DFT results

r2SCAN run on LiNbO₃ in R3c, LiNbO3-type structure, in compression along [0001], other stresses relaxed (remark: past the first instability in r2SCAN) finished: lowest phonon frequency (over a small supercell's wavevectors without the translations, negative if imaginary, at 16% compressive strain) = 3.98 THz